{"formula": "cubic Pd", "sg": "Fm-3m, No. 225", "case": "O bound to a monovacancy, oxygen with 3 Pd in its first coordination shell", "xc": "r²SCAN", "remark": "run without spin, though r2SCAN would give the crystal moments", "energy quantum of the softest of the three localised oxygen vibrations with the host held fixed [meV]": 46, "intermediate ħω of the three localized O modes in a rigid host lattice [meV]": 51, "ħω_max of the three O modes (fixed host) [meV]": 51}
{"formula": "trigonal Ta2N", "sg": "P-31m, No. 162", "case": "O at an interstitial site, another low-lying interstitial site, oxygen adjacent to 4 tantalum and 3 nitrogen atoms, 1.64 Å from the nearest tantalum position in the perfect crystal", "xc": "r²SCAN", "energy quantum of the softest of the three localised oxygen vibrations with the host held fixed [meV]": 72, "intermediate ħω of the three localized O modes in a rigid host lattice [meV]": 72, "ħω_max of the three O modes (fixed host) [meV]": 100}
{"formula": "orthorhombic TiSi2", "sg": "Fddd, No. 70", "case": "O at an interstitial site, another low-energy configuration, O with 2 neighboring Si, 1.26 Å from the closest Si site of the perfect crystal", "xc": "r²SCAN", "energy quantum of the softest of the three localised oxygen vibrations with the host held fixed [meV]": 33, "intermediate ħω of the three localized O modes in a rigid host lattice [meV]": 41, "ħω_max of the three O modes (fixed host) [meV]": 95}
{"formula": "Ti5Si3", "sg": "P63/mcm", "case": "O migration by the interstitial mechanism, at the highest saddle for diffusion in three dimensions, O next to 2 Si and 3 Ti", "xc": "r²SCAN", "lower local-mode energy ħω_⊥ of oxygen transverse to the path (frozen host) [meV]": 47, "higher vibrational energy ħω of O perpendicular to the migration path (host atoms fixed) [meV]": 68}
{"formula": "cubic Ag", "sg": "Fm-3m, No. 225", "case": "O at an interstitial site, lowest-energy site, O coordinated by 6 Ag", "xc": "r²SCAN", "energy quantum of the softest of the three localised oxygen vibrations with the host held fixed [meV]": 41, "intermediate ħω of the three localized O modes in a rigid host lattice [meV]": 41, "ħω_max of the three O modes (fixed host) [meV]": 41}
{"formula": "cubic RuSi", "sg": "Pm-3m, No. 221", "case": "O bound to the Ru vacancy, 2 Si and 1 Ru around the oxygen atom", "xc": "r²SCAN", "energy quantum of the softest of the three localised oxygen vibrations with the host held fixed [meV]": 51, "intermediate ħω of the three localized O modes in a rigid host lattice [meV]": 57, "ħω_max of the three O modes (fixed host) [meV]": 65}
{"formula": "CuAl2", "sg": "I4/mcm", "case": "interstitial O, most stable site, O next to 4 Al", "xc": "r²SCAN", "energy quantum of the softest of the three localised oxygen vibrations with the host held fixed [meV]": 48, "intermediate ħω of the three localized O modes in a rigid host lattice [meV]": 55, "ħω_max of the three O modes (fixed host) [meV]": 55}
{"formula": "PtAl2", "sg": "Fm-3m", "case": "O trapped at a vacancy of Al, O next to 3 Al, one Pt atom moved from its own site to a site of Al", "xc": "r²SCAN", "energy quantum of the softest of the three localised oxygen vibrations with the host held fixed [meV]": 32, "intermediate ħω of the three localized O modes in a rigid host lattice [meV]": 56, "ħω_max of the three O modes (fixed host) [meV]": 59}
{"formula": "IrAl", "sg": "Pm-3m", "case": "O trapped at a vacancy of Ir, O next to 4 Al and 1 Ir", "xc": "r²SCAN", "remark": "the real crystal is probably full of vacancies, unlike this ideal one", "energy quantum of the softest of the three localised oxygen vibrations with the host held fixed [meV]": 40, "intermediate ħω of the three localized O modes in a rigid host lattice [meV]": 40, "ħω_max of the three O modes (fixed host) [meV]": 62}
{"formula": "cubic Al2Au", "sg": "Fm-3m, No. 225", "case": "O at an interstitial site, lowest-energy site, O coordinated by 2 Al", "xc": "r²SCAN", "energy quantum of the softest of the three localised oxygen vibrations with the host held fixed [meV]": 11, "intermediate ħω of the three localized O modes in a rigid host lattice [meV]": 44, "ħω_max of the three O modes (fixed host) [meV]": 97}
{"formula": "Mo3Al", "sg": "Pm-3n", "case": "O trapped at a vacancy of Al, O next to 4 Mo", "xc": "r²SCAN", "energy quantum of the softest of the three localised oxygen vibrations with the host held fixed [meV]": 37, "intermediate ħω of the three localized O modes in a rigid host lattice [meV]": 59, "ħω_max of the three O modes (fixed host) [meV]": 62}
{"formula": "hexagonal Hf", "sg": "P63/mmc, No. 194", "case": "O bound to a monovacancy, oxygen with 5 Hf in its first coordination shell", "xc": "r²SCAN", "energy quantum of the softest of the three localised oxygen vibrations with the host held fixed [meV]": 47, "intermediate ħω of the three localized O modes in a rigid host lattice [meV]": 53, "ħω_max of the three O modes (fixed host) [meV]": 53}
{"formula": "cubic W", "sg": "Pm-3n, No. 223", "case": "O at an interstitial site, lowest-energy site, O coordinated by 5 W", "xc": "r²SCAN", "energy quantum of the softest of the three localised oxygen vibrations with the host held fixed [meV]": 61, "intermediate ħω of the three localized O modes in a rigid host lattice [meV]": 80, "ħω_max of the three O modes (fixed host) [meV]": 80}
{"formula": "cubic AlRh", "sg": "Pm-3m, No. 221", "case": "O bound to the Al vacancy, 4 Al and 1 Rh neighbouring O, after migration of one Rh from its own sublattice to that of Al", "xc": "r²SCAN", "energy quantum of the softest of the three localised oxygen vibrations with the host held fixed [meV]": 32, "intermediate ħω of the three localized O modes in a rigid host lattice [meV]": 42, "ħω_max of the three O modes (fixed host) [meV]": 56}
{"formula": "CoSi", "sg": "P213", "case": "O migration by the interstitial mechanism, at the highest saddle for diffusion in three dimensions, O next to 2 Si and 1 Co", "xc": "r²SCAN", "lower local-mode energy ħω_⊥ of oxygen transverse to the path (frozen host) [meV]": 59, "higher vibrational energy ħω of O perpendicular to the migration path (host atoms fixed) [meV]": 96}
{"formula": "tetragonal Ti2N", "sg": "P42/mnm, No. 136", "case": "O at an interstitial site, ground-state configuration, O adjacent to 6 Ti and 2 N", "xc": "r²SCAN", "energy quantum of the softest of the three localised oxygen vibrations with the host held fixed [meV]": 34, "intermediate ħω of the three localized O modes in a rigid host lattice [meV]": 48, "ħω_max of the three O modes (fixed host) [meV]": 78}